DFT results

MS-B86bl gives tetragonal Zr4NiGa (P4/mcc) a DOS near E_F (about ±0.4 eV) of 1.230 states/eV per atom.
BLYP gives CaPtP (P213) (remark: doubtful: the average over energy may be far from the value at the Fermi level itself, and can even change the other way) a DOS near E_F (about ±0.4 eV) of 0.328 states/eV per atom.
DFT-HSE06 gives a substitutional Cd impurity at the Ti site (CdTi) in D019 Ti3In (P6_3/mmc) (1 of 18 replaced) a DOS near E_F (about ±0.4 eV) of 0.692 states/eV per atom.
HSEsol gives a substitutional Ni impurity at the Au site (NiAu) (next to 3 Au) in orthorhombic La2Au3Cu (Pmm2) (1 of 12 replaced) a DOS near E_F (about ±0.4 eV) of 0.557 states/eV per atom.
r²SCAN+SOC predicts that La3Ni3Au3Sn5Sb (P2) (far pair) has a DOS near E_F (about ±0.4 eV) of 0.399 states/eV per atom.
mBEEF predicts that a neutral Bi vacancy in Ca5Bi3O12 (P-62m) (40-atom cell) has a DOS near E_F (about ±0.4 eV) of 0.255 states/eV per atom.
DFT-PBEsol gives the neutral Ga self-interstitial (Ga_i) in monoclinic Y4PtGa3 (Cm) (cell size N_atoms = 32) (remark: doubtful: it relaxed to a cell whose proportions differ from the given one's by over 8%) a DOS near E_F (about ±0.4 eV) of 0.731 states/eV per atom.
DFT-PBEsol predicts that orthorhombic Ti5TaRu6 (Immm) (remark: doubtful: the average over energy may be far from the value at the Fermi level itself, and can even change the other way) has a DOS near E_F (about ±0.4 eV) of 0.461 states/eV per atom.
optPBE-vdW gives orthorhombic LaPd4Zn (Cmmm) a DOS near E_F (about ±0.4 eV) of 0.381 states/eV per atom.
DFT-HSE06 predicts that Fe substituting for Cu (4-fold site) in SrCu7O12 (Im-3) (1 in 14) has a DOS near E_F (about ±0.4 eV) of 0.192 states/eV per atom, a spin polarization ratio near the Fermi energy of -0.32 %, a total spin moment m_s of the cell of 3.863 Bohr magnetons and a maximum spin magnetic moment on a single atom of 3.456 Bohr magnetons.
HSEsol gives a substitutional Zn impurity at the Ge site (ZnGe) in cubic Ti3Ge (Pm-3n) (1 of 8 replaced) a DOS near E_F (about ±0.4 eV) of 0.965 states/eV per atom.
DFT-PBEsol gives monoclinic Ti8N3O (C2/m) a DOS near E_F (about ±0.4 eV) of 0.759 states/eV per atom.
DFT-r2SCAN gives Hf3ZrRh2 (P4mm) a DOS near E_F (about ±0.4 eV) of 0.726 states/eV per atom.
DFT-PBEsol predicts that trigonal InGa4AlN3As3 (P3) has a DOS near E_F (about ±0.4 eV) of 0.164 states/eV per atom and an enthalpy of mixing ΔH_mix from the P31m end members Ga5AlN3As3 and In5AlN3As3 of -70.78 meV atom⁻¹.
DFT-HSE06 predicts that a neutral vacant Mg site (VMg) (next to 4 Mg and 12 Zn) in trigonal Mg3RuZn8 (P3m1) (cell size N_atoms = 36) has a DOS near E_F (about ±0.4 eV) of 0.202 states/eV per atom.
DFT-PBEsol predicts that a neutral vacant B site (VB) in tetragonal Y5BSe4 (I4/m) (cell size N_atoms = 40) has a DOS near E_F (about ±0.4 eV) of 0.350 states/eV per atom.